[DFT (r2SCAN)] hcp Ru asymmetric 77° GB (9 -5 -4 -3)/(-3 8 -5 -7) with interstitial O, number 22 of 116 candidate sites, most stable first, ranked by a machine-learned force field, solute areal density 1.09 nm⁻² (remark: not checked against measurements): solute energy relative to that at its most favourable site in bulk Ru (negative values indicate a segregation tendency) = -1.64 eV